Simulation summary

HfVS4 [C2/m] by HSE06 => calculated Eg^dir 0.55 eV
Na3In3TeS8 [R-3m] by r²SCAN shifted to the HSE06 gap => static refractive index n(0) 2.65, ε∞ 7.00, refractive index at a wavelength of 589 nm 3.01, birefringence in the long-wavelength limit 0.219, Δn at 589 nm 0.398, E_onset (direct absorption, α = 1/μm) 2.35 eV
ScRu2In [P4/mmm] by r²SCAN => ⟨q_Bader⟩(Sc) 1.54 e, ⟨q_Bader⟩(Ru) -0.92 e, ⟨q_Bader⟩(In) 0.30 e
YZn4Ga3 [P4/mmm] by r²SCAN => mean Y Bader volume 16.9 Å3, mean Zn Bader volume 16.4 Å3, mean Ga Bader volume 19.4 Å3